| crystal | symmetry | system | theory | remark | result |
|---|---|---|---|---|---|
| TaSi2 | P6222 | Fe migration by the vacancy mechanism, on Ta's site, paired with a vacancy of Ta | RPBE on r2SCAN geometries | not checked against measurements | impurity–vacancy binding energy (positive if attractive) 0.19 eV |
| amorphous GaZnO_x (Ga/Zn = 1/1) | - | O atom (bonded to 2 Ga and 1 Zn at 1.82 to 1.97 Å), pristine, quenched model 8 | LAK on r2SCAN geometries | such values missed their lab check; a learned potential made the glass | ¹⁷O quadrupole coupling C_Q (eQV_zz/h) 5.29 MHz |
| amorphous phase of In-Ga-Zn-O with 10:1:1 cation stoichiometry | - | O atom (bonded to 2 In and 1 Ga; to 3 In and 1 Ga without the defect; 3.86 Å from the defect) at an O vacancy (charge 0; the missing O was bonded to 4 In; nearest metals In at 1.5 Å, In at 1.9 Å, In at 2.4 Å, In at 2.6 Å and In at 3.7 Å) | r2SCAN meta-GGA | such values missed their lab check; a learned potential made the glass; includes a lasting rearrangement of the glass | ¹⁷O quadrupole coupling C_Q (eQV_zz/h) 5.25 MHz; quadrupole asymmetry parameter η 0.28 |
| V_O+NH near the interface of amorphous SiO2 on amorphous InGaZnO4 | - | in the amorphous InGaZnO4, 0.7 Å away from interface 2 | HSE06 hybrid DFT | one site in one model; the passivant doesn't stay bonded at the defect; this method missed its lab check | a_iso (14N, atom with the most spin, q = +1) 37.6 MHz |
| Ti | P63/mmc | close-packed steps (A and B in turn) on the (0001) surface, unreconstructed, one layer high, from the vicinal (0 1 -1 11) surface with terraces 13.8 Å wide, with two sorts of step in turn, for the Ti atom with 11 neighbours within 3.41 Å | DFT (PBEsol) | - | outward displacement from the bulk position normal to the vicinal surface -0.17 Å; average change from bulk in the lengths of bonds to neighboring atoms -2.2 %; occupied d-band center relative to the Fermi level -1.25 eV |
| m-zirconium(IV) oxide | - | nearest-neighbor Ca_Zr–Ti_Zr pair, q = -2 | r2SCAN meta-GGA | such values missed their lab check, which had only other elements | initial-state Zr 3d core-level binding energy shift relative to the pristine crystal for an atom 3.1 Å from the defect center -0.32 eV; initial-state Zr 3d core-level binding energy shift relative to the pristine crystal for an atom 4.2 Å from the defect center -0.50 eV |
| 4H-carborundum | - | nearest-neighbor Al_Si–C_i pair, most stable geometry for each charge state | DD-r2SCAN | not checked against measurements | Ω_rel at q = 0 14.0 Å³; strain derivative of the formation energy in charge state 0 under tensile biaxial strain in the (001) plane -451 meV/%; strain sensitivity of the defect formation energy under [100] uniaxial tensile stress, signed minimum over orientations (q = 0) -312 meV/%; maximum ∂E_form/∂ε over orientations, uniaxial tension along [100] with lateral relaxation, charge state 0 -114 meV/% |
| low-cristobalite SiO2(101) carrying 4.9 single (Q³) SiOH groups per 100 Å² | - | reaction O-SiH3* + iPrOH → O-SiH2(OiPr)* + H2 (co-reactant's ligand exchange; following O-H* + SiH3(NiPr2) → O-SiH3* + HNiPr2; the grafted Si is bonded to one O of the surface), 1.63 nm² supercell | HSE06-D3(BJ)//r2SCAN+rVV10 with a ωB97M-V cluster correction | r2SCAN+rVV10 missed its lab check on barriers; a higher saddle may lie on the way | intrinsic activation energy (adsorbed state to transition state) 1.59 eV; ΔE_TS (vs. separated reactants) 0.71 eV; reverse activation energy relative to the adsorbed products 2.16 eV |
| amorphous In-Ga-Zn oxide (In:Ga:Zn = 1:3:6) | - | Zn atom (bonded to 4 O at 1.87 to 1.99 Å), defect-free, quenched sample 8 | r2SCAN with semicore states | such values missed their lab check; a learned potential made the glass; the sign means little, as η is near 1 | ⁶⁷Zn NQCC (C_Q) 20.9 MHz |
| amorphous phase of In-Ga-Zn-O with 2:1:3 cation stoichiometry | - | In atom (bonded to 6 O; 3.91 Å from the defect) at interstitial H (charge -1; as H on metal; nearest metals Zn at 1.6 Å, In at 1.9 Å, In at 3.1 Å, In at 3.3 Å and Zn at 3.5 Å) | r2SCAN meta-GGA | not checked against measurements; a learned potential made the glass; usually not the lowest form at this charge; without the cell's charged background, about 0.2 eV higher per unit of positive charge; with the core hole its sign may differ | initial-state ΔBE(In 1s) vs. the In mean in the defect-free film 0.14 eV; initial-state chemical shift of the In 1s XPS binding energy from the same atom's defect-free value -0.01 eV |
| glassy Ta3N5 | - | reaction Ta-N + HBr → Ta-Br + H-N of one molecule with one Ta-N bond, one typical site: 2.12 Å bond, attacked Ta with 6 N neighbors, leaving N with 4 Ta neighbors, angles to the bond 88°, 99° and 171° | rev-vdW-DF2 on r2SCAN+rVV10 geometries | the same calculation in r2SCAN+rVV10 missed its lab check on reaction energies; a learned potential made the glass; other bonds change too; the search is unsure in glasses with a metal | ΔE_rxn (vs. free molecule + empty glass, negative = favourable) 2.18 eV |
| α-Al2O3 | R-3c | interstitial Rh, charge +1, spin 1, about S6 symmetry, nucleus: O with 4 Al at 1.85 to 1.98 Å, 4.66 Å from the atom with the most spin, mean of 6 alike | HSE06 hybrid DFT | - | isotropic ¹⁷O HFCC -1.35 MHz; ¹⁷O anisotropic HFCC A_aniso (A∥ = A_iso + 2A_aniso) -0.28 MHz; eQV_zz/h at the ¹⁷O nucleus 2.36 MHz; η 0.59; net unpaired spin inside the atomic Voronoi polyhedron 0.003 electrons; local p-channel spin population (PAW-sphere projection) 0.002 electrons |
| Ta impurity at the coincidence interface of (110)-oriented Mo and (0001)-oriented Ti | - | solute on the most open Mo site, interfacial coverage 1 atom / 1.05 nm², surface cells matched 15:14, rotation 0.4°, Ti strained 1.4% and -0.6% | r2SCAN meta-GGA | not checked against measurements; an idealized interface, with no sites tried inside the Ti; the partner has distorted | segregation energy from substitutional solution in bulk molybdenum (negative when the solute is bound) 0.26 eV |
| fluorite calcium difluoride | - | Ag_i migration, path: the lowest for long-range travel, charge 0 | r2SCAN meta-GGA | not checked against measurements | E_m 0.96 eV; migration volume ΔV_m = ∂E_m/∂P -0.1 Å³ |
| amorphous In-Ga-Zn oxide (In:Ga:Zn = 2:1:1) | - | O atom (bonded to 3 In and 1 Ga; 2.63 Å from the defect) at an O vacancy (charge +2; the missing O was bonded to 3 In and 1 Ga; nearest metals In at 2.2 Å, In at 2.3 Å, Ga at 2.4 Å, In at 2.5 Å and In at 3.3 Å) | LAK on r2SCAN geometries | such values missed their lab check; a learned potential made the glass | ¹⁷O quadrupole coupling C_Q (eQV_zz/h) -2.75 MHz |
| dissociative electron attachment to gas-phase Fe(CO)4(N2) producing Fe(CO)4⁻ and N2 | - | - | B2GP-PLYP-D3(BJ)//ωB97X-D3(BJ) | not checked against measurements; the double hybrid and the other functionals disagree; spin-contaminated | thermodynamic energy threshold E_thr at 0 K -0.13 eV |